{"formula": "α-alumina", "case": "hafnium replacing aluminum paired with a missing oxygen atom, charge -2, spin 1/2, about C1 symmetry, nucleus: Al with 5 O at 1.85 to 2.13 Å, 2.59 Å from the atom with the most spin", "xc": "r2SCAN on HSE06 geometries", "remark": "the isotropic part lacks core polarization", "isotropic ²⁷Al hyperfine coupling a [MHz]": 60.8, "axial ²⁷Al hyperfine coupling b (A∥ = a + 2b) [MHz]": 7.36}
{"formula": "aluminum nitride (AlN)", "case": "yttrium replacing aluminum paired with a missing nitrogen atom, charge -2, spin 1/2, about Cs symmetry, nucleus: Al with 3 N at 1.93 to 1.98 Å, 2.8 Å from the atom with the most spin", "xc": "DD-PBE0 on HSE06 geometries", "remark": "the isotropic part lacks core polarization", "isotropic ²⁷Al hyperfine coupling a [MHz]": -58.9, "axial ²⁷Al hyperfine coupling b (A∥ = a + 2b) [MHz]": -3.80}
{"formula": "m-hafnium oxide", "case": "aluminum replacing hafnium paired with tungsten replacing hafnium, charge -2, spin 3/2, about C1 symmetry, nucleus: Al with 6 O at 1.86 to 2.18 Å, part of the defect, 3.79 Å from the atom with the most spin", "xc": "r2SCAN on HSE06 geometries", "remark": "the isotropic part lacks core polarization", "isotropic ²⁷Al hyperfine coupling a [MHz]": 6.54, "axial ²⁷Al hyperfine coupling b (A∥ = a + 2b) [MHz]": 0.49}